Simulation summary

When the reaction Mo(N(CH3)2)4* + O* → Mo(CH3NCH2)(N(CH3)2)3* + OH* on Mo(321) is calculated with rev-vdW-DF2 (remark: this method missed its lab check), the ETS − EIS, with the reactants adsorbed separately as the initial state is 0.99 eV.
We ran r2SCAN+rVV10//rev-vdW-DF2 on Rh(CH2CHCH2)(CO)2* + O* -> Rh(CH2CHCH)(CO)2* + OH* on Rh (111) (remark: the same calculation in rev-vdW-DF2 missed its lab check; the slab's lower magnetic state isn't used) and found that its ETS − EIS, with the reactants adsorbed separately as the initial state is 1.43 eV.
We ran rev-vdW-DF2 on H* + SiCl* → Si* + HCl* on Ru(0001) (remark: this method missed its lab check; probably too high; only an estimate, as no saddle converged) and found that its ETS − EIS, with the reactants adsorbed separately as the initial state is 2.03 eV.
When the reaction Ir(acac)* + H* → Ir* + Hacac* on Ir(111) (Hacac: acetylacetone (enol), acac: acetylacetonate) is calculated with optB88-vdW//rev-vdW-DF2 (remark: the same calculation in rev-vdW-DF2 missed its lab check; only an estimate, as no saddle converged), the ETS − EIS, with the reactants adsorbed separately as the initial state is 1.55 eV.